unmodified copper (111), ordered monolayer of the alkyne C20H38 (R-C≡CH → RCC* + ½ H2, R = octadecyl), 5.21 molecules per nm², 2 per cell | rev-vdW-DF2 | number of gauche defects in the chains 0 per cell | mean molecule–substrate bond count 4.5 per molecule | mean d(C_mol–Cu_surf) 2.17 Å
clean (0001) facet of α-phase Al2O3, ordered monolayer of the carboxylic acid C12H24O3 (R-COOH → RCOO* + H*, R = 11-hydroxyundecyl, H* on a surface anion), 5.11 molecules per nm², 1 per cell | rev-vdW-DF2 | number of gauche defects in the chains 0 per cell | mean molecule–substrate bond count 1 per molecule | O–Al adsorption bond length (O of the molecule, Al of the surface) 1.79 Å
unmodified molybdenum (110), ordered monolayer of the phosphonic acid C11H25O3P (R-PO(OH)2 → RPO3H* + ½ H2, R = undecyl), 4.09 molecules per nm², 2 per cell | rev-vdW-DF2 | number of gauche defects in the chains 0 per cell | mean molecule–substrate bond count 3.5 per molecule | mean d(O_mol–Mo_surf) 2.30 Å